DFT results

Task: estimate the r2SCAN + SOC result for Nb<sub>4</sub>AlC<sub>3</sub> MAX phase (remark: The undoped crystal's own electrons and holes change the coefficient by 10 μV/K or more up to 10²¹ per cm³ at 300 K, up to 10²¹ at 600 K and up to 10²¹ at 900 K, and the second set's often at heavier doping and lower temperature too. Those values, of which some even have their sign reversed, hang on the overlap, and on giving electrons and holes the same relaxation time. r2SCAN can close a real gap. HSE06 gives these bands no gap).
Answer: undoped thermopower at 300 K with ∇T along c -22 uV/K, undoped thermopower at 600 K with ∇T along c -39 uV/K and undoped thermopower at 900 K with ∇T along c -53 uV/K

Q: What does r2SCAN + SOC give for lead sesquioxide in Cmcm, no. 63 (remark: The undoped crystal's own electrons and holes change the coefficient by 10 μV/K or more up to 10¹⁸ per cm³ at 900 K, and the second set's often at heavier doping and lower temperature too. Those values hang on the gap, and on giving electrons and holes the same relaxation time. r2SCAN usually makes a gap too narrow. HSE06 gives these bands a gap of 1.86 eV)?
A: The S<sub>a</sub> (undoped, 600 K) is -483 uV/K and the thermopower S (undoped, b direction, 600 K) is -942 uV/K.

Q: What does r2SCAN meta-GGA give for the 197Au Mössbauer spectrum of Mg3PtAu2Ga3 in P-62m?
A: The nuclear quadrupole splitting of Au is 2.69 mm/s, the principal component of the electric field gradient at the gold site is 25.3 ×10²¹ V/m² and the EFG asymmetry parameter η at the Au site is 0.00.

Q: What does r2SCAN meta-GGA give for Ce<sub>2</sub>N<sub>2</sub>Se in P-3m1, no. 164?
A: The electron polaron mass is 6.1 m0.

Task: estimate the HSE06 + SOC result for gamma-indium(III) selenide.
Answer: intrinsic thermopower at 900 K with a scattering rate proportional to the density of states -1020 uV/K

Task: estimate the r2SCAN meta-GGA result for SrBi2Al2O7 in R32 (at 300 K).
Answer: 90% thermal conductivity accumulation frequency at 100 nm grain size 240 1/cm

Task: estimate the r2SCAN+rVV10 result for Se<sub>2</sub>F in P1, no. 1.
Answer: Se a-axis RMS displacement at 298 K 0.146 Å, rms displacement of Se along the b axis at 298 K 0.153 Å, rms vibrational amplitude of selenium in the c direction at 298 K 0.147 Å, F a-axis RMS displacement at 298 K 0.221 Å, rms displacement of F along the b axis at 298 K 0.172 Å and rms vibrational amplitude of fluorine in the c direction at 298 K 0.187 Å

Q: What does r2SCAN meta-GGA give for Sr2(CN2)F2 in P-3m1 (at 300 K)?
A: The median heat-carrier speed in the least thermally conductive direction is 2.1 km/s and the median heat-carrier lifetime in the least thermally conductive direction is 8.2 ps.